{"compound": "TiPtSi2", "space_group": "Pmc2_1", "system": "(010)-oriented surface, 19.9 Å thick film", "method": "PBE", "E_vac − E_F [eV]": 4.7}
{"compound": "YLuTaNbO8", "space_group": "P2", "method": "MACE-MPA-0 (machine-learned potential)", "polycrystalline transverse sound velocity [km/s]": 2.788, "Debye temperature from elastic constants [K]": 400.4}
{"compound": "ordered CuTe0.5Se0.5", "space_group": "P-6m2", "method": "LDA", "N(E) within ~0.2 eV of E_F [states/eV per atom]": 0.565}
{"compound": "dhcp Pd", "space_group": "P6_3/mmc", "system": "(0001)-oriented surface, 11.3 Å thick film", "method": "optB88-vdW", "E_vac − E_F [eV]": 5.5, "experiment": "Pd (Fm-3m): work function 5.12 eV (given as minus the chemical potential of the bulk metal)"}
{"compound": "ZnSiPAs", "space_group": "R3m", "system": "(11-20)-oriented surface, 9.7 Å thick film", "method": "MS2", "E_vac − E_F [eV]": 4.9}
{"compound": "Co2NiSi6", "space_group": "P-3m1", "system": "neutral Ni-site vacancy (VNi), 36-atom simulation cell", "method": "PBE", "N(E) within ~0.4 eV of E_F [states/eV per atom]": 0.280}
{"compound": "VNiP", "space_group": "F-43m", "system": "(110)-oriented surface, 3.8 Å thick film", "method": "PBEsol", "γ_surf [J/m²]": 1.7}
{"compound": "ordered Na0.5Li0.5SbSe2", "space_group": "Cm", "system": "(010)-oriented surface, 11.5 Å thick film", "method": "SCAN", "E_vac − E_CBM [eV]": 4.4}
{"compound": "NiAl2O4", "space_group": "Fddd", "system": "neutral Al-site vacancy (VAl), 28-atom simulation cell", "method": "PBEsol", "N(E) within ~0.4 eV of E_F [states/eV per atom]": 0.305, "spin polarization around the Fermi energy [%]": -85.00, "net magnetic moment of the simulation cell (spin only) [μ_B]": 11, "largest local magnetic moment (spin contribution) [μ_B]": 1.713}
{"compound": "ordered AlP0.5As0.5", "space_group": "R3m", "system": "neutral Al-site vacancy (VAl) (next to 3 As and 1 P), 28-atom simulation cell", "method": "LDA", "remark": "doubtful: the moment doesn't fit the electron count, so bands are partly filled on this k-mesh", "net magnetic moment of the simulation cell (spin only) [μ_B]": 0.808, "largest local magnetic moment (spin contribution) [μ_B]": 0.145}
{"compound": "Ti2CN", "space_group": "R-3m", "system": "(10-10)-oriented surface, 3.5 Å thick film", "method": "PBEsol", "E_vac − E_F [eV]": 3.3}
{"compound": "OsRuAl4", "space_group": "C2/m", "system": "(110) surface, 8.8 Å film", "method": "LDA", "remark": "doubtful: it includes the strain energy of another functional's geometry", "γ_surf [J/m²]": 2.6}
{"compound": "CaLa5", "space_group": "C2/m", "method": "BLYP", "calculated E_g [eV]": 0.0}
{"compound": "SnSi2GeO8", "space_group": "P-1", "method": "SevenNet-0 (machine-learned potential)", "polycrystalline transverse sound velocity [km/s]": 4.874, "Debye temperature from elastic constants [K]": 761.9}
{"compound": "AuCuAl2", "space_group": "P21/m", "system": "(100) surface, 12.4 Å film", "method": "LDA", "E_vac − E_F [eV]": 4.6}
{"compound": "Ga3AsSb2", "space_group": "Cmc2_1", "method": "PBE+D3", "remark": "doubtful: it includes the strain energy of another functional's geometry", "enthalpy of formation [eV atom⁻¹]": -0.2}